## Langmuir-Hinshelwood step hfac* + NH3* → Hhfac* + NH2* on Rh(111), Hhfac: hexafluoroacetylacetone (enol), hfac: hexafluoroacetylacetonate
harmonic transition-state theory on RPBE//rev-vdW-DF2 results
remark: a lower minimum lies just before the saddle
log₁₀(k1/s⁻¹), forward step, per site with θ = 1 for each adsorbed reactant, T = 200 °C: 3.4
log₁₀(k1/s⁻¹), forward step, per site with θ = 1 for each adsorbed reactant, T = 300 °C: 4.9
log₁₀(k1/s⁻¹), forward step, per site with θ = 1 for each adsorbed reactant, T = 400 °C: 6.0

## surface reaction CCN_ads → C2_ads + N_ads on single-crystal Ru(10-15)
harmonic transition-state theory on rev-vdW-DF2 results
remark: this method missed its lab check on barriers
log10(kf/s⁻¹) at 200 °C: -2.3
log10(kf/s⁻¹) at 300 °C: 0.3
log10(kf/s⁻¹) at 400 °C: 2.2
log10 kb (s⁻¹ per site, unit coverages) at 300 °C: -8.0

## SiBr2Cl2* dissociation into SiBr2Cl* and Cl* on the Si-terminated C49-TiSi2(021) surface (a < c < b)
harmonic transition-state theory on optB88-vdW//rev-vdW-DF2 results
remark: the same calculation in rev-vdW-DF2 missed its lab check on barriers
log10(kf/s⁻¹) at 200 °C: 6.7
log10(kf/s⁻¹) at 300 °C: 7.7
log10(kf/s⁻¹) at 400 °C: 8.4
log10 kb (s⁻¹ per site, unit coverages) at 300 °C: -2.6
log10 of the fraction of gas-phase collisions with the surface that lead to reaction at 300 °C: -5.1

## reaction of adsorbed CH with adsorbed O to form adsorbed OH and adsorbed C on Ir(111)
harmonic transition-state theory on rev-vdW-DF2 results
remark: this method missed its lab check on barriers
log₁₀(k1/s⁻¹), forward step, per site with θ = 1 for each adsorbed reactant, T = 200 °C: -6.2
log₁₀(k1/s⁻¹), forward step, per site with θ = 1 for each adsorbed reactant, T = 300 °C: -2.8
log₁₀(k1/s⁻¹), forward step, per site with θ = 1 for each adsorbed reactant, T = 400 °C: -0.4
log10 kb (s⁻¹ per site, unit coverages) at 300 °C: 3.5

## SiH2N(CH3)2(ads) → N(CH3)2(ads) + SiH2(ads) on Si-terminated t-MoSi2(112)
harmonic transition-state theory on optB88-vdW//rev-vdW-DF2 results
remark: the same calculation in rev-vdW-DF2 missed its lab check on barriers
log10(kf/s⁻¹) at 200 °C: 8.9
log10(kf/s⁻¹) at 300 °C: 9.6
log10(kf/s⁻¹) at 400 °C: 10.1
log10 kb (s⁻¹ per site, unit coverages) at 300 °C: 8.3

## surface reaction CHCHO_ads → CCHO_ads + H_ads on single-crystal Mo(321)
harmonic transition-state theory on optB88-vdW//rev-vdW-DF2 results
remark: the same calculation in rev-vdW-DF2 missed its lab check on barriers
log10(kf/s⁻¹) at 200 °C: 9.4
log10(kf/s⁻¹) at 300 °C: 10.0
log10(kf/s⁻¹) at 400 °C: 10.5
log10 kb (s⁻¹ per site, unit coverages) at 300 °C: 3.9

## reaction AlCpI* → AlI* + (Cp)* on Al-terminated γ-TiAl(110)
harmonic transition-state theory on optB88-vdW//rev-vdW-DF2 results
remark: the same calculation in rev-vdW-DF2 missed its lab check on barriers
log10(kf/s⁻¹) at 200 °C: 8.6
log10(kf/s⁻¹) at 300 °C: 9.3
log10(kf/s⁻¹) at 400 °C: 9.8
log10 kb (s⁻¹ per site, unit coverages) at 300 °C: 10.6

## CH2CCHC(CH2)O* → CH2CCHCCH2* + O* on the Ni/Si-terminated NiSi(010) surface (lattice parameters b < a < c)
harmonic transition-state theory on r²SCAN+rVV10//rev-vdW-DF2 results
remark: the same calculation in rev-vdW-DF2 missed its lab check on barriers
log10(kf/s⁻¹) at 200 °C: 1.4
log10(kf/s⁻¹) at 300 °C: 3.4
log10(kf/s⁻¹) at 400 °C: 4.9
log10 kb (s⁻¹ per site, unit coverages) at 300 °C: -5.7

## the reaction CNH2* → CNH* + H* on Al/Sc-terminated Al3Sc(111)
harmonic transition-state theory on r²SCAN+rVV10//rev-vdW-DF2 results
remark: the same calculation in rev-vdW-DF2 missed its lab check on barriers
log10(kf/s⁻¹) at 200 °C: 2.6
log10(kf/s⁻¹) at 300 °C: 4.5
log10(kf/s⁻¹) at 400 °C: 5.9
log10 kb (s⁻¹ per site, unit coverages) at 300 °C: 1.0

## surface reaction SiH2Cl2(ads) → SiH2Cl(ads) + Cl(ads) on CoSi(100) (Co/Si termination, Co precoverage 20.5 nm⁻²), surface cell area 1.17 nm²
harmonic transition-state theory on rev-vdW-DF2 results
remark: this method missed its lab check on clean surfaces' barriers; it may split as it lands; the saddle is mainly another motion than the bond's breaking; further bonds break past the saddle
log10(kf/s⁻¹) at 200 °C: 11.6
log10(kf/s⁻¹) at 300 °C: 11.7
log10(kf/s⁻¹) at 400 °C: 11.8

## the reaction Ti(N(CH3)2)Cp(NH)* → Ti(N(CH3)2)CpN* + H* on N/Ti-terminated TiN(100)
harmonic transition-state theory on RPBE//rev-vdW-DF2 results
log10(kf/s⁻¹) at 200 °C: -3.1
log10(kf/s⁻¹) at 300 °C: -0.3
log10(kf/s⁻¹) at 400 °C: 1.7
log10 kb (s⁻¹ per site, unit coverages) at 300 °C: 6.5

## surface reaction CH3C(CH2)NH2_ads → CH3C(CH)NH2_ads + H_ads on single-crystal Co(0001)
harmonic transition-state theory on optB88-vdW//rev-vdW-DF2 results
remark: the same calculation in rev-vdW-DF2 missed its lab check on barriers
log10(kf/s⁻¹) at 200 °C: 9.5
log10(kf/s⁻¹) at 300 °C: 10.1
log10(kf/s⁻¹) at 400 °C: 10.6
log10 kb (s⁻¹ per site, unit coverages) at 300 °C: 8.0
log10 of the fraction of gas-phase collisions with the surface that lead to reaction at 300 °C: 0.0

## elementary step Al(CH2CHCH2)I* → AlI* + CH2CHCH2* on CoAl(110) with mixed Al/Co termination
harmonic transition-state theory on rev-vdW-DF2 results
remark: this method missed its lab check on barriers; an earlier saddle may be higher
log10(kf/s⁻¹) at 200 °C: 9.6
log10(kf/s⁻¹) at 300 °C: 10.3
log10(kf/s⁻¹) at 400 °C: 10.7
log10 kb (s⁻¹ per site, unit coverages) at 300 °C: 8.9

## reaction Mo(N(CH3)2)3(NH2)* → Mo(HN(CH3)2)(N(CH3)2)2(NH)* on Mo/N-terminated β-Mo2N(001)
harmonic transition-state theory on r²SCAN+rVV10//rev-vdW-DF2 results
remark: the same calculation in rev-vdW-DF2 missed its lab check on barriers; may include the slab's own magnetism
log10(kf/s⁻¹) at 200 °C: 2.0
log10(kf/s⁻¹) at 300 °C: 3.9
log10(kf/s⁻¹) at 400 °C: 5.2
300 °C reverse rate constant, log10(k/s⁻¹): 4.0

## reaction Cu(hfac)* + O* → Cu* + CF3C(O)2CHC(CF3)O* on Cu(111), hfac: hexafluoroacetylacetonate
harmonic transition-state theory on rev-vdW-DF2 results
remark: this method missed its lab check on barriers; the saddle is only one stage's, and another may be higher; DFT didn't follow the whole path
log₁₀(k1/s⁻¹), forward step, per site with θ = 1 for each adsorbed reactant, T = 200 °C: 5.5
log₁₀(k1/s⁻¹), forward step, per site with θ = 1 for each adsorbed reactant, T = 300 °C: 6.5
log₁₀(k1/s⁻¹), forward step, per site with θ = 1 for each adsorbed reactant, T = 400 °C: 7.3
log10 kb (s⁻¹ per site, unit coverages) at 300 °C: 11.9